Computed values

compound; symmetry; method; result
Fe2Co; Cmmm; r²SCAN; "Δa/a0 in percent at a ΔV/V0 of 1% 0.33; axial strain εb (%) at a volume strain of 1% 0.34; percent c-axis strain at 1% volumetric strain 0.33"
tetragonal Ba₃Bi₂O₇; I4/mmm, No. 139; r²SCAN; "Δa/a0 in percent at a ΔV/V0 of 1% 0.35; percent c-axis strain at 1% volumetric strain 0.31"
InAlN2; Pna21; r²SCAN; "Δa/a0 in percent at a ΔV/V0 of 1% 0.34; axial strain εb (%) at a volume strain of 1% 0.33; percent c-axis strain at 1% volumetric strain 0.33"
triclinic HfTiO₄; P1̄, No. 2; r²SCAN; "Δa/a0 in percent at a ΔV/V0 of 1% 0.27; axial strain εb (%) at a volume strain of 1% 0.31; percent c-axis strain at 1% volumetric strain 0.47"
trigonal CoAs₂O₆; P3̄1m, No. 162; r2SCAN+U; "Δa/a0 in percent at a ΔV/V0 of 1% 0.20; percent c-axis strain at 1% volumetric strain 0.60"
rhombohedral Ba₆SrZr(BO₃)₆; R3̄, No. 148; r²SCAN; "Δa/a0 in percent at a ΔV/V0 of 1% 0.42; percent c-axis strain at 1% volumetric strain 0.16"
orthorhombic V₂B₃; Cmcm, No. 63; r²SCAN; "Δa/a0 in percent at a ΔV/V0 of 1% 0.40; axial strain εb (%) at a volume strain of 1% 0.30; percent c-axis strain at 1% volumetric strain 0.30"
orthorhombic Pd₂B; Pnnm, No. 58; r²SCAN; "Δa/a0 in percent at a ΔV/V0 of 1% 0.41; axial strain εb (%) at a volume strain of 1% 0.22; percent c-axis strain at 1% volumetric strain 0.37"